When gaseous Y(tBu)Cl2 (name: (tert-butyl)dichloroyttrium) is calculated with B2GP-PLYP-D3(BJ)//ωB97X-D3(BJ) (remark: not checked against measurements), the vertical ionization potential is 8.01 eV, the AIE is 7.26 eV, the VEA is 0.71 eV, the adiabatic electron affinity is 1.11 eV and the anion VDE is 1.24 eV.

We ran ωB97M-V//ωB97X-D3(BJ) on gaseous Ni(OH)⁻ (triplet, anion of: hydroxonickel) (remark: the singlet is spin-contaminated, so the true gap is probably about twice this; a ground state's spin is unsure) and found that its ΔE(triplet → singlet) excluding zero-point energy is 0.19 eV.

We ran rev-vdW-DF2//r²SCAN+rVV10 on the reaction [C3H4F3S]* + MoCl5 → Cl* + [C3H4F3S]MoCl4 at a full inhibitor layer of CF3C2H4SH (bound by CF3C2H4SH + NH2* → C3H4SF3* + NH3; 3.4 per nm²) on amorphous Si₃N₄ with 4.3 NH₂ and 4.3 NH per 100 Å² of surface (in-plane cell area 1.16 nm²) (remark: not checked against measurements; its edge-sharing tetrahedra may be unusually reactive; one patch of a glass that a learned potential made; the separated products may be too high; the slab has a lower form) and found that its ΔE_rxn (separated reactants → separated products) is -0.37 eV.

When a neutral Cl atom interacting with a neutral Ca atom in vacuum (lowest state identified, negative values mean the calcium end is negative) is calculated with scalar-relativistic r²SCAN, the dipole moment at R = 1.6 Å is 1.53 D, the dipole moment at R = 1.8 Å is 1.63 D and the dipole moment at R = 2 Å is 2.08 D.

When tetragonal Hf₀.₅Zr₀.₅O₂ (P42/nmc) whose cation sites are 6.25% Al and 3.12% Ce and whose O sites are 1.56% vacant for charge compensation (relaxed lattice parameters and positions (zero stress), one Zr₁₅Hf₁₄Al₂CeO₆₃ SQS, no configurational averaging) is calculated with r²SCAN+rVV10 (remark: not checked against measurements; the tetragonal cell is distorted, and is tetragonal only on average), the shortest pseudocubic lattice parameter is 5.067 angstrom, the pseudocubic lattice parameter bpc, with apc ≤ bpc ≤ cpc is 5.083 angstrom and the longest pseudocubic axis is 5.202 angstrom.

When HMe-amd adsorbed on Ni-terminated δ-Ni2Si(100) (axes b < a < c) (HMe-amd: N,N'-dimethylacetamidine) is calculated with optB88-vdW//rev-vdW-DF2 (remark: the same calculation in rev-vdW-DF2 missed its lab check), the E_ads (negative if bound) is -2.01 eV and the energy of formation from CH₄(g), NH₃(g) and H₂(g) is 2.48 eV.

When gaseous In(SH)3 (name: tris(sulfanyl)indium) is calculated with r²SCAN-D4//ωB97X-D3(BJ) (remark: not checked against measurements), the vertical ionization potential is 9.15 eV, the AIE is 8.96 eV, the VEA is 0.34 eV, the adiabatic electron affinity is 1.62 eV and the anion VDE is 2.54 eV.

When gaseous BCl2(NMe2)⁻ (doublet, anion of: dichloro(dimethylamino)borane) is calculated with ωB97X-D3(BJ) (remark: the ion is at best metastable), the ZPE is 2.394 eV.

We ran PBEsol at r²SCAN's lattice on a Mg substitutional on Zn adjacent to the O self-interstitial (Mg_Zn–Oᵢ) in InGaZnO₄ (P2/m, No. 10) (Ga and Zn ordered in rows, charge +2, C1 symmetry, local vibrational mode: the only one) (remark: its lab check passed, but had no case like this) and found that its harmonic frequency is 842 1/cm.

When the reaction HexSH → C6H13S* + H* (by S-H scission, opening one of the surface's Si-O bonds; HexSH = hexanethiol) on methylated amorphous SiO₂ as a model for SiOCH, with 2.8 Si–CH₃ nm⁻² and 1.4 OH nm⁻² (in-plane cell area 1.45 nm²) is calculated with r²SCAN+rVV10 (remark: one patch of a glass that a learned potential made; the slab may have a lower form), the final-state (FS) bond length of the new H–O bond is 0.97 angstrom and the final-state (FS) bond length of the new S–Si bond is 2.16 angstrom.

We ran HSE06-D3//r²SCAN+rVV10 on Si2H6 adsorbed on bare Si(100), with buckled dimers (p(2×2)) (coverage 0.85 per nm², intact) (remark: the same calculation in r2SCAN+rVV10 missed its lab check; at best metastable, as a reacted form is lower in r2SCAN+rVV10) and found that its adsorption energy E_ads (negative = exothermic) is -0.84 eV.

When the dissociative attachment process e + AlOCl → Cl⁻ + AlO in the gas phase is calculated with CCSD(T)//ωB97X-D3(BJ) (remark: not checked against measurements), the thermodynamic energy threshold E_thr at 0 K is 0.87 eV.

We ran r²SCAN-D4//ωB97X-D3(BJ) (ωB97X-V for some structures) on the Ni(CO)₃···HI precursor complex on the gas-phase oxidative-addition pathway to NiHI(CO)₃ (singlet state) (remark: not checked against measurements) and found that its ΔH_298 with respect to the isolated reactants is -38.8 kJ mol⁻¹.

When Y-doped, O-deficient anatase TiO₂ (2 Y_Ti + 1 V_O in 12 f.u.) (lowest-energy config. found, stress σ = 0, s.g. P1) is calculated with DD-PBE0 on r²SCAN+rVV10 geometries (remark: not checked against measurements), the calculated E_gap is 4.36 eV.

When cubic TaN(100) + 7.8 F/nm² (adsorbed on the bare surface) (0.77 nm² slab cell) is calculated with r²SCAN+rVV10 (remark: r2SCAN+rVV10's magnetism here may be an artefact; the starting surface has a lower form), the surface work function is 6.34 eV and the Δφ vs. the unmodified surface is 3.22 eV.

When Ba on Ga's site in wurtzite GaN (P63mc) (charge -1, no free-carrier scattering, 1e20 defects/cm³, averaged over directions) is calculated with HSE06 (partly with r²SCAN force constants) + T-matrix and Boltzmann transport (remark: the same calculation in r2SCAN missed its lab check on dopants that give free carriers; the defect's scattering is probably a little low; from a small supercell, whose images affect the defect strongly), the lattice thermal conductivity κL at 200 K is 111 W m-1 K-1, the lattice thermal conductivity κL at 400 K is 68.0 W m-1 K-1 and the lattice thermal conductivity κL at 600 K is 51.5 W m-1 K-1.